Calculated properties

* a-In-Zn-O (cation ratio In:Zn = 2:1), In atom (with a share of the trapped electrons; neighbours O at 2.05, 2.17, 2.19 and 2.40 Å; nearest metal In at 2.94 Å; 1.55 Å from the defect) at an O vacancy (charge 0; the missing O was bonded to 2 In and 1 Zn; nearest metals In at 1.5 Å, In at 1.9 Å, Zn at 2.1 Å, Zn at 3.6 Å and In at 3.6 Å): r2SCAN ΔSCF (remark: not checked against measurements; a learned potential made the glass; includes a lasting rearrangement of the glass) In 3d XPS binding energy shift vs. the mean over In atoms in the defect-free film -0.28 eV
* a free-standing (001) film of 5 cation layers cut from tetragonal (P42/nmc) ZrO2, indexed on a 3.6 × 3.6 × 5.2 Å cell, bare: HSE06 on r2SCAN+rVV10 geometries (remark: not checked against measurements; it may have no barrier to the lower form; only metastable) specific surface energy (mean of both faces) 1.27 J m-2, energy with respect to the bulk monoclinic (P21/c) phase 504.2 meV per cation, size of the vacuum-level shift from one face to the other 0.01 eV
* PtAl (P213), free-standing 0.73 nm thick (100) film, 6 atomic layers, both faces Al/Pt-terminated and cut 0.92 Å above the next Al/Pt layer, with 4.2 N atoms/nm² adsorbed in an ordered layer on the top face: RPBE on rescaled r2SCAN geometries (remark: this method missed its lab check on elements' work functions) work function Φ averaged over both faces 4.84 eV
* surface step Ti(CH₃)Cl₃* + SiI₃* → Ti(CH₃)Cl₂* + SiClI₃* at the Si-terminated (021) surface of C49-phase TiSi₂ (axes a < c < b): harmonic transition-state theory on rev-vdW-DF2 (remark: this method missed its lab check on barriers; the surface itself rearranges; DFT didn't follow the whole path) log10 of the reverse rate constant in s⁻¹ at 300 °C, per site at unit coverages 11.0
* a-In-Zn-O (cation ratio In:Zn = 1:5), Zn atom (neighbours O at 1.96, 1.97 and 1.97 Å; H at 1.63 Å; nearest metal Zn at 2.86 Å; 1.63 Å from the defect) at interstitial H (charge -1; as H on metal; nearest metals Zn at 1.6 Å, In at 1.9 Å, Zn at 2.2 Å, Zn at 3.1 Å and In at 3.2 Å): LAK ΔSCF on r2SCAN geometries (remark: not checked against measurements; a learned potential made the glass; usually not the lowest form at this charge; includes a lasting rearrangement of the glass; without the cell's charged background, about 0.2 eV higher per unit of positive charge) Zn 2p XPS binding energy shift vs. the mean over Zn atoms in the defect-free film 0.38 eV
* Ge (germanium) (Fd3̄m), ordered alloy with O on 1 of 16 Ge sites, Ge₁₅O, Imm2, net charge 0, shear plane (111), shear direction [112̄], other σ_ij = 0: RPBE (remark: the cell distorts with no load, and only one orientation of that was followed) true shear stress at a shear strain of 21% 3.50 GPa, true shear stress at a shear strain of 24.5% 3.55 GPa, true shear stress at a shear strain of 28% 3.50 GPa, true shear stress at a shear strain of 31.5% 3.29 GPa
* single In atom on suspended 1H-MoS₂ monolayer with a nearest opposite-face pair of S vacancies at 4% biaxial tension: RPBE on r2SCAN+rVV10 geometries (remark: the same calculation in r2SCAN+rVV10 missed its lab check; the saddle is unconfirmed) transition-state energy relative to the isolated atom, for passage through the sheet 0.22 eV, energy change from an adatom on the pristine sheet to the transition state for crossing the sheet 1.50 eV
* diamond cubic Si (Fd-3m), S on Si's site, charge +1, spin 1/2, about Td symmetry, nucleus: S with 4 Si at 2.44 Å, part of the defect, 2.44 Å from the atom with the most spin: PBEsol on HSE06 geometries C_Q(³³S) 0.00 MHz, integrated spin magnetization in the atom's Voronoi volume 0.050 electrons